| Compound | Symmetry | System | Functional | Calculated direct gap E_g,dir [eV] |
|---|---|---|---|---|
| ordered RbBr0.5I0.5 | P4/mmm, tetragonal | on the lattice of Cs2BrI | HSE06@PBE | 4.031 |